1. TiRhNiCu [#47]: PBEsol formation energy -0.50 eV/atom
2. TiPtSSe₃ [#6]: r2SCAN (remark: doubtful: it includes the strain energy of another functional's geometry) formation energy -0.86 eV/atom
3. Y₂Zn₆Sn [#164]: PBEsol formation energy -0.34 eV/atom
4. LaPdZn₂Si [#44]: PET-OMat-S (machine-learned potential) formation energy -0.62 eV/atom
5. Ac₄Se₃SBr₄ [#121]: PBEsol formation energy -2.14 eV/atom
6. Sb2Sc2SeS3Te2 [Cm]: r²SCAN+D3(BJ) formation energy -1.10 eV/atom
7. Pd9Al2Sn [P-3m1]: PBEsol formation energy -0.59 eV/atom
8. ordered Ba₀.₂₅Sr₀.₇₅S [#123]: PBEsol formation energy -2.16 eV/atom
9. LiVSe₃ [#8]: optB88-vdW formation energy -0.73 eV/atom
10. Pd5SnAs [P4/mmm]: r2SCAN formation energy -0.49 eV/atom
11. SnTaS₃Se [#156]: r²SCAN+rVV10 formation energy -0.82 eV/atom
12. Ag₂ScGe [#123]: PBEsol formation energy -0.32 eV/atom
13. Zn₂SnSiO₆ [#146]: r²SCAN+rVV10 formation energy -2.08 eV/atom
14. B2 VRu: r2SCAN formation energy -0.28 eV/atom
15. AuAlS2 [I-42d]: SevenNet-l3i5 (machine-learned potential) formation energy -0.56 eV/atom
16. Na₂LiH₃I₂ClBr₃ [#1]: r2SCAN formation energy -1.01 eV/atom
17. Pb₃HgSeTe₃ [#38]: SCAN formation energy -0.32 eV/atom
18. InAl₃N₃P [#38]: PBEsol formation energy -0.59 eV/atom
19. W₂V₂Si₃Ge [#6]: mBEEF (remark: doubtful: it includes the strain energy of another functional's geometry) formation energy -0.05 eV/atom
20. HfSnZrSe₅Te [#8]: r²SCAN+rVV10 (remark: doubtful: it includes the strain energy of another functional's geometry) formation energy -1.07 eV/atom
21. ScIrSi [#189]: LDA (remark: doubtful: it includes the strain energy of another functional's geometry) formation energy -1.16 eV/atom
22. Ta2Ti5 [I4/mmm]: HSE06 formation energy 0.15 eV/atom
23. alpha-ThSi2-type lanthanum digermanide [#141]: r2SCAN formation energy -0.75 eV/atom
24. HfSnPtSe₅S [#1]: r2SCAN (remark: doubtful: it includes the strain energy of another functional's geometry) formation energy -0.78 eV/atom
25. Y₄GaSi₃ [#8]: r2SCAN formation energy -0.90 eV/atom
26. MoFeCoPb [#216]: PET-OMat-S (machine-learned potential) formation energy 0.52 eV/atom
27. Ti₂TaNbRu₄ [#123]: r²SCAN+D3(BJ) formation energy -0.58 eV/atom
28. Li₂ReBr₄Cl₂ [#2]: r²SCAN+rVV10 (remark: not the ground state) formation energy -1.31 eV/atom
29. BaSrSeTe [#160]: PET-MAD-S 1.6 (machine-learned potential) formation energy -2.25 eV/atom
30. HfZr2C [C2/c]: MACE-MPA-0 (machine-learned potential) formation energy -0.42 eV/atom
31. LaPbO₂Cl [#107]: SevenNet-l3i5 (machine-learned potential) formation energy -2.35 eV/atom
32. Cs2SnCl2Br2 [I4/mmm]: SevenNet-0 (machine-learned potential) formation energy -1.62 eV/atom